At the r2SCAN level, Zr2TiNi4As4 (Pm) shows a Zr 4d electron count per atom (filled states) of 3.2, an occupied Zr 4d band center relative to the Fermi level of -3.04 eV, a Ti 3d electron count per atom (filled states) of 2.9, an occupied Ti 3d band center relative to the Fermi level of -2.31 eV, a Ni 3d electron count per atom (filled states) of 8.9 and an occupied Ni 3d band center relative to the Fermi level of -2.29 eV.
At the r2SCAN+rVV10 level, Sc4SnBiTe2 (P2/m) shows a Bi 6s electron count per atom (filled states) of 1.7, an occupied Bi 6s band center relative to the Fermi level of -11.52 eV, a Bi 6p electron count per atom (filled states) of 4.0, an occupied Bi 6p band center relative to the Fermi level of -2.92 eV, a Te 5s electron count per atom (filled states) of 1.7 and an occupied Te 5s band center relative to the Fermi level of -12.61 eV.
At the r2SCAN level, Mg3Hf2In3 (Pmmm, orthorhombic) shows a Hf 5d electron count per atom (filled states) of 3.5, an occupied Hf 5d band center relative to the Fermi level of -1.77 eV, an In 5s electron count per atom (filled states) of 1.2, an occupied In 5s band center relative to the Fermi level of -6.20 eV, an In 5p electron count per atom (filled states) of 2.7 and an occupied In 5p band center relative to the Fermi level of -3.04 eV.
At the r2SCAN level, NbNiRhZn (F-43m) shows a Zn 3d electron count per atom (filled states) of 9.9 and an occupied Zn 3d band center relative to the valence band maximum of -7.26 eV.
According to r2SCAN, Y5RuPt2 (Pbam, orthorhombic) has an Y 4d electron count per atom (filled states) of 2.0, an occupied Y 4d band center relative to the Fermi level of -2.17 eV, a Ru 4d electron count per atom (filled states) of 7.6, an occupied Ru 4d band center relative to the Fermi level of -2.09 eV, a Pt 5d electron count per atom (filled states) of 9.0 and an occupied Pt 5d band center relative to the Fermi level of -3.51 eV.
At the r2SCAN level, Mg2NbRh4In (P4/mmm, tetragonal) shows an In 5p electron count per atom (filled states) of 2.5 and an occupied In 5p band center relative to the Fermi level of -3.68 eV.
According to r2SCAN+U, Ba4FeTa10O30 (Imm2) has an O 2p electron count per atom (filled states) of 5.0 and an occupied O 2p band center relative to the valence band maximum of -3.34 eV.
According to r2SCAN, SmNi2As2 (I4/mmm, tetragonal) has an As 4p electron count per atom (filled states) of 3.7 and an occupied As 4p band center relative to the Fermi level of -4.79 eV.
At the r2SCAN level, Ca2Pd3PtGa4 (P-4m2, tetragonal) shows a Ga 4p electron count per atom (filled states) of 2.3 and an occupied Ga 4p band center relative to the Fermi level of -3.10 eV.
At the r2SCAN+rVV10 level, C2H6ClCuSe (P2_1/c, monoclinic) shows a Cu 3d electron count per atom (filled states) of 9.8, an occupied Cu 3d band center relative to the valence band maximum of -1.25 eV, a C 2p electron count per atom (filled states) of 3.4, a H 1s electron count per atom (filled states) of 0.6, an occupied H 1s band center relative to the valence band maximum of -6.35 eV and a Se 4p electron count per atom (filled states) of 4.0.
According to r2SCAN+rVV10, Fr2YCuBr6 (Fm-3m) has an Y 4d electron count per atom (filled states) of 1.7, a Cu 3d electron count per atom (filled states) of 9.9, an occupied Cu 3d band center relative to the valence band maximum of -0.50 eV, a Br 4p electron count per atom (filled states) of 5.5 and an occupied Br 4p band center relative to the valence band maximum of -3.06 eV.
According to r2SCAN, ordered BaGa1.5Al2.5 (Ibam, orthorhombic) has an Al 3p electron count per atom (filled states) of 2.2 and an occupied Al 3p band center relative to the Fermi level of -3.26 eV.